Simulation summary

Formula & Space group & System & Functional & Remark & Electronic DOS in a window of about ±0.4 eV centered on the Fermi energy [states/eV per atom] \\
\hline
HfNb$_{5}$C$_{3}$N$_{3}$ & P3m1 & - & vdW-DF3-opt1 & - & 0.340 \\
TiMoSe$_{2}$Te$_{2}$ & P3m1 & phosphorus atom occupying a selenium lattice site (site 4 of 4), on 1 of 12 sublattice sites & MN15-L & - & 0.448 \\
Zr$_{2}$Pd$_{9}$Zn & P4/mmm & tantalum atom occupying a zirconium lattice site, on 1 of 4 sublattice sites & HSE06 & - & 0.224 \\
L12 TiPd3 & Pm-3m & Sb substituting for Ti, 1 in 8 & revTPSS & doubtful: the average over energy may be far from the value at the Fermi level itself, and can even change the other way & 0.523 \\
alpha-lithium iridate & C2/m & - & PBEsol & - & 0.247 \\
La6IrTe2 & P-62m & - & optPBE-vdW & - & 1.102 \\
Zr$_{3}$SSe$_{3}$Te$_{2}$ & P3m1 & arsenic atom occupying a tellurium lattice site (site 1 of 2), on 1 of 8 sublattice sites & LDA & - & 0.252 \\
Zr$_{4}$MoIr$_{3}$ & I4/mmm & neutral iridium-on-zirconium antisite, 32 atoms/cell & HSE12s & - & 0.414 \\
Ta$_{8}$Ir & I4/mmm & neutral vacant tantalum site (14-fold site), 27 atoms/cell & optPBE-vdW & - & 0.996 \\
Ga$_{5}$N$_{2}$P$_{2}$Sb & Cm & - & LDA & - & 0.168 \\
Sc$_{2}$Nb$_{2}$Fe$_{2}$Si$_{3}$Ge & Cm & - & HSE06 & - & 0.507 \\
Pd$_{2}$Au$_{3}$CuSn$_{6}$ & C2/m & - & vdW-DF-C09 & - & 0.360 \\